DFT results

Within r2SCAN with HSE06 band edges, AuIn2 on AlGaN2(000-1) (remark: this method failed its lab check) is found to have an n-SBH of 2.93 eV and a p-SBH of 1.25 eV.

BeAu on GaN(0001) was studied in r2SCAN with HSE06 band edges (remark: this method failed its lab check), where its n-SBH equals 0.86 eV and its p-SBH equals 2.29 eV.

Within r2SCAN+rVV10, orthorhombic Ca₃VN₃(001) deposited on orthorhombic BaAu₂P₄(001) is found to have a d_min (film–substrate) of 2.44 Å.

Within r2SCAN+rVV10, the Ta(110)/SrHfO₃(001) interface (remark: this method failed a lab check: a work of adhesion's change between two substrates) is found to have an interfacial cleavage energy of 2.17 J m⁻², a work of adhesion (capped at twice the metal surface energy) of 2.17 J m⁻² and a contact angle of 104 °.